Calculated properties

amorphous hydrogenated silicon carbonitride (a-SiCN:H) containing 39 at.% hydrogen (Si36N22C28H54 model), one Cl2 molecule, site of lowest insertion energy in one supercell, nearest atom of the unperturbed glass 2.22 Å from its center, tightest contact Cl–H 2.43 Å, thermal motion neglected by r2SCAN+rVV10 (remark: the glass is a bond-switching model; for the intact gas, which may also react with the glass) → ω_harm of the guest (highest mode, fixed host) 420 cm^-1, 2nd highest harmonic frequency of the guest (host atoms fixed) 170 cm^-1, harmonic vibrational frequency of the guest's 3rd highest mode with the glass atoms frozen 160 cm^-1, ω_harm of the guest (4th highest mode, fixed host) 140 cm^-1, ω_harm of the guest (5th highest mode, fixed host) 110 cm^-1, ω_harm of the guest (6th highest mode, fixed host) 90 cm^-1
densified glassy SiO2, one triplet O2 molecule, at one cell's bottleneck, in a ring of 10 Si and 10 O atoms, centred 1.96 Å from the nearest atom of the undisturbed glass, closest contact O to O 2.38 Å, at the transition state by r2SCAN+rVV10 (remark: the glass is a bond-switching model; the search can miss sites where the gas takes an electron or reacts) → ω_harm of the guest (highest mode, fixed host) 1620 cm^-1, 2nd highest harmonic frequency of the guest (host atoms fixed) 310 cm^-1, harmonic vibrational frequency of the guest's 3rd highest mode with the glass atoms frozen 240 cm^-1, ω_harm of the guest (4th highest mode, fixed host) 180 cm^-1, ω_harm of the guest (5th highest mode, fixed host) 140 cm^-1
hydrogenated a-SiC containing 42 atom % H (Si40C44H60 supercell), one CO2 molecule, site of lowest insertion energy in one supercell, nearest atom of the unperturbed glass 1.94 Å from its center, tightest contact C–H 2.09 Å, thermal motion neglected by r2SCAN+rVV10 (remark: the glass is a bond-switching model; for the intact gas, which may also react with the glass) → ω_harm of the guest (highest mode, fixed host) 2410 cm^-1, 2nd highest harmonic frequency of the guest (host atoms fixed) 1360 cm^-1, harmonic vibrational frequency of the guest's 3rd highest mode with the glass atoms frozen 610 cm^-1, ω_harm of the guest (4th highest mode, fixed host) 570 cm^-1, ω_harm of the guest (5th highest mode, fixed host) 250 cm^-1, ω_harm of the guest (6th highest mode, fixed host) 190 cm^-1
fluorosilicate glass (SiOF) with 7% F (modelled as Si36F8O68), one HCl molecule, at one cell's lowest site, centred 3.09 Å from the nearest atom of the undisturbed glass, closest contact H to O 2.14 Å, at rest by r2SCAN+rVV10 (remark: the glass is a bond-switching model) → ω_harm of the guest (highest mode, fixed host) 2820 cm^-1, 2nd highest harmonic frequency of the guest (host atoms fixed) 360 cm^-1, harmonic vibrational frequency of the guest's 3rd highest mode with the glass atoms frozen 290 cm^-1, ω_harm of the guest (4th highest mode, fixed host) 110 cm^-1, ω_harm of the guest (5th highest mode, fixed host) 90 cm^-1, ω_harm of the guest (6th highest mode, fixed host) 50 cm^-1
BPSG oxide with atomic ratios B/Si = 3/14 and P/Si = 2/14 (simulation cell Si28B6P4O75), one Cl2 molecule, site of lowest insertion energy in one supercell, nearest atom of the unperturbed glass 2.94 Å from its center, tightest contact Cl–O 2.81 Å, thermal motion neglected by r2SCAN+rVV10 (remark: the glass is a bond-switching model) → ω_harm of the guest (highest mode, fixed host) 520 cm^-1, 2nd highest harmonic frequency of the guest (host atoms fixed) 150 cm^-1, harmonic vibrational frequency of the guest's 3rd highest mode with the glass atoms frozen 130 cm^-1, ω_harm of the guest (4th highest mode, fixed host) 110 cm^-1, ω_harm of the guest (5th highest mode, fixed host) 90 cm^-1, ω_harm of the guest (6th highest mode, fixed host) 80 cm^-1
Si30C10O55H30 model of organosilicate glass (SiCOH) with a methyl-to-silicon ratio of 1:3, one Cl2 molecule, site of lowest insertion energy in one supercell, nearest atom of the unperturbed glass 2.6 Å from its center, tightest contact Cl–H 2.91 Å, thermal motion neglected by r2SCAN+rVV10 (remark: the glass is a bond-switching model) → ω_harm of the guest (highest mode, fixed host) 540 cm^-1, 2nd highest harmonic frequency of the guest (host atoms fixed) 90 cm^-1, harmonic vibrational frequency of the guest's 3rd highest mode with the glass atoms frozen 70 cm^-1, ω_harm of the guest (4th highest mode, fixed host) 60 cm^-1, ω_harm of the guest (5th highest mode, fixed host) 40 cm^-1, ω_harm of the guest (6th highest mode, fixed host) 30 cm^-1
amorphous SiO2 containing one OH for every six silicon atoms (simulated as Si36O75H6), one HF molecule, transition state at a single cell's bottleneck: centre to nearest atom of the empty glass 2.63 Å, ring composition 9 Si and 9 O, shortest guest–glass separation H···O 1.72 Å by r2SCAN+rVV10 (remark: the glass is a bond-switching model; a lower path may be missing) → ω_harm of the guest (highest mode, fixed host) 3700 cm^-1, 2nd highest harmonic frequency of the guest (host atoms fixed) 670 cm^-1, harmonic vibrational frequency of the guest's 3rd highest mode with the glass atoms frozen 570 cm^-1, ω_harm of the guest (4th highest mode, fixed host) 190 cm^-1, ω_harm of the guest (5th highest mode, fixed host) 100 cm^-1
hydrogenated amorphous silicon carbonitride (SiCN:H) with 21% H (modelled as Si46N32C26H28), one HCl molecule, at one cell's lowest site, centred 2.26 Å from the nearest atom of the undisturbed glass, closest contact H to C 1.90 Å, at rest by r2SCAN+rVV10 (remark: the glass is a bond-switching model; for the intact gas, which may also react with the glass) → ω_harm of the guest (highest mode, fixed host) 2040 cm^-1, 2nd highest harmonic frequency of the guest (host atoms fixed) 700 cm^-1, harmonic vibrational frequency of the guest's 3rd highest mode with the glass atoms frozen 530 cm^-1, ω_harm of the guest (4th highest mode, fixed host) 180 cm^-1, ω_harm of the guest (5th highest mode, fixed host) 160 cm^-1, ω_harm of the guest (6th highest mode, fixed host) 110 cm^-1
Si32P4O74 supercell representing PSG with Si/P = 8, one CO molecule, solute at rest in its lowest-energy site in one amorphous cell, centred 3.05 Å from the nearest atom of the solute-free host, minimum solute–host separation r(O–O) = 3.08 Å by r2SCAN+rVV10 (remark: the glass is a bond-switching model) → ω_harm of the guest (highest mode, fixed host) 2190 cm^-1, 2nd highest harmonic frequency of the guest (host atoms fixed) 120 cm^-1, harmonic vibrational frequency of the guest's 3rd highest mode with the glass atoms frozen 110 cm^-1, ω_harm of the guest (4th highest mode, fixed host) 90 cm^-1, ω_harm of the guest (5th highest mode, fixed host) 70 cm^-1, ω_harm of the guest (6th highest mode, fixed host) 30 cm^-1
Si4O5N2 glass, one CO2 molecule, site of lowest insertion energy in one supercell, nearest atom of the unperturbed glass 2.58 Å from its center, tightest contact C–O 2.68 Å, thermal motion neglected by r2SCAN+rVV10 (remark: a learned potential made the glass; for the intact gas, which may also react with the glass) → ω_harm of the guest (7th highest mode, fixed host) 140 cm^-1, ω_harm of the guest (8th highest mode, fixed host) 100 cm^-1, ω_harm of the guest (9th highest mode, fixed host) 90 cm^-1
amorphous GeS2, one He atom, at one cell's lowest site, centred 3.11 Å from the nearest atom of the undisturbed glass, closest contact He to S 3.15 Å, at rest by r2SCAN+rVV10 (remark: a learned potential made the glass) → ω_harm of the guest (highest mode, fixed host) 140 cm^-1, 2nd highest harmonic frequency of the guest (host atoms fixed) 100 cm^-1, harmonic vibrational frequency of the guest's 3rd highest mode with the glass atoms frozen 100 cm^-1
amorphous sp²-bonded BN, one Kr atom, at one cell's bottleneck, in a ring of 8 B and 8 N atoms, centred 2.02 Å from the nearest atom of the undisturbed glass, closest contact Kr to B 2.48 Å, at the transition state by r2SCAN+rVV10 (remark: the glass is a bond-switching model) → ω_harm of the guest (highest mode, fixed host) 240 cm^-1, 2nd highest harmonic frequency of the guest (host atoms fixed) 100 cm^-1